CuFe2O4 (I41/amd): calculated and measured properties

Lattice constant a: calculated: DFT-PBEsol 5.696 Å | expt.: 5.86 Å (tetragonally distorted H1_1 (spinel))
Lattice constant c: calculated: DFT-PBEsol 8.054 Å | expt.: 8.7 Å (tetragonally distorted H1_1 (spinel))